1. amorphous-phase GeO$_{2}$, one N2 molecule, at one cell's lowest site, centred 3.41 Å from the nearest atom of the undisturbed glass, closest contact N to O 3.13 Å, at rest: r2SCAN+rVV10 (remark: a learned potential made the glass) highest harmonic eigenfrequency of the guest with the glass immobilised 2500 cm⁻¹, harmonic vibrational frequency of the guest's 2nd highest mode with the glass atoms frozen 90 cm⁻¹, 3rd highest harmonic vibrational wavenumber of the guest in the rigid glass 90 cm⁻¹, 4th highest harmonic frequency of the guest (host atoms fixed) 60 cm⁻¹, 5th highest harmonic frequency of the guest (host atoms fixed) 40 cm⁻¹, 6th highest harmonic frequency of the guest (host atoms fixed) 40 cm⁻¹